Simulation summary

Compound, Space group, Theory, Result
Rb2TlUCl8, P2/m, r2SCAN+U, mean Bader basin volume V_Bader of Rb 29.2 Å³; mean Bader basin volume V_Bader of Tl 35.8 Å³; mean Bader basin volume V_Bader of U 17.4 Å³; mean Bader basin volume V_Bader of Cl 36.3 Å³
Rb2Mg(TeO3)2, R-3m, DFT-r2SCAN, mean Bader basin volume V_Bader of Rb 24.6 Å³; mean Bader basin volume V_Bader of Mg 5.0 Å³; mean Bader basin volume V_Bader of Te 18.1 Å³; mean Bader basin volume V_Bader of O 17.2 Å³
Rb2GeB4O9, P21, DFT-r2SCAN, mean Bader basin volume V_Bader of Rb 27.6 Å³; mean Bader basin volume V_Bader of Ge 7.5 Å³; mean Bader basin volume V_Bader of B 1.4 Å³; mean Bader basin volume V_Bader of O 16.0 Å³
ZrTi4S8, R-3m, DFT-r2SCAN, mean Bader basin volume V_Bader of Zr 12.7 Å³; mean Bader basin volume V_Bader of Ti 9.2 Å³; mean Bader basin volume V_Bader of S 24.5 Å³